Computed values

Within HSE, Ag₂BaS₂ (P3̄m1) is found to have a computed least direct gap of 2.00 eV. Within HSEsol, Rb₂AgPtBr₆ (P1̄) is found to have a computed least direct gap of 1.03 eV, a density of 5.32 g/cm³ and an energy above competing phases of 67 meV/atom. CsBiO₂ (C2/c) was studied in HSE, where its computed least direct gap equals 3.35 eV. Ba3P4 (Fdd2) was studied in HSE, where its computed least direct gap equals 1.09 eV. Within HSE, LuAcCl₆ (P3) is found to have a computed least direct gap of 6.34 eV. In the lab, AgBiTe2 (rocksalt (B1), Fm-3m) shows a band gap of 0.3 eV. Within HSE, AgBiTe₂ (silver bismuth telluride) (Fd3̄m) is found to have a computed least direct gap of 1.21 eV. HgHfS₂ (R3̄m) was studied in HSE, where its computed least direct gap equals 0.59 eV. Within HSE, RbInSn₂Se₆ (P1) is found to have a computed least direct gap of 2.24 eV.